{"formula": "pair of neutral Mo and Pb atoms in vacuum", "case": "lowest state found, impact parameter b = 0, vs. E_cm", "xc": "scalar-relativistic Hartree-Fock", "remark": "not checked against measurements; lacks spin-orbit coupling, which matters here", "distance of closest approach (at 1 eV) [Å]": 2.427, "distance of closest approach (at 3 eV) [Å]": 2.188, "distance of closest approach (at 10 eV) [Å]": 1.888, "distance of closest approach (at 30 eV) [Å]": 1.602, "distance of closest approach (at 100 eV) [Å]": 1.277}
{"formula": "the gas-phase dissociation NbMe⁺ → Nb + CH3⁺", "xc": "ωB97M-V//ωB97X-D3(BJ)", "remark": "not checked against measurements", "dissociation energy at 0 K [eV]": 5.66}
{"formula": "tetragonal P42/nmc HfO2", "case": "epitaxial constraint: polar phase (001), biaxial strain +1%, orientation chosen by lowest energy for this phase", "xc": "DFT-LDA", "remark": "the same calculation in r2SCAN+rVV10 missed its lab check; linear only in small fields; functionals disagree widely", "mean static permittivity (at fixed strain)": 101.8, "static permittivity normal to the film (at fixed strain, with its fourfold axis in the film's plane)": 133.9, "lowest principal static permittivity (at fixed strain)": 17.4, "middle principal static permittivity (at fixed strain)": 133.9, "highest principal static permittivity (at fixed strain)": 154.1}
{"formula": "amorphous Al2O3 with 7.2 OH/nm²", "case": "bis(tert-butylimido)bis(dimethylamido)molybdenum adsorbed on a full inhibitor layer of (dimethylamino)trimethylsilane (bound by SiMe3(NMe2) + H* → SiC3H9* + C2H7N; 2.7 per nm²), less one molecule per cell,, 1.11 nm² periodic slab model", "xc": "transition-state theory on ωB97M-V//r2SCAN+rVV10", "remark": "not checked against measurements; crowded by its periodic images; one patch of a glass that a learned potential made; the slab has a lower form; with estimated vibrations", "Arrhenius activation energy of molecular desorption (250 °C) [eV]": 1.15, "log10 of the rate constant of molecular desorption in s⁻¹ (150 °C)": 5.9, "log10 of the rate constant of molecular desorption in s⁻¹ (250 °C)": 8.6, "log10 of the rate constant of molecular desorption in s⁻¹ (350 °C)": 10.4}